First-principles data

ScHfTaNbC4 (space group P2/m, No. 10)
functional: r²SCAN
magnetization M: 0.00 Bohr magnetons per atom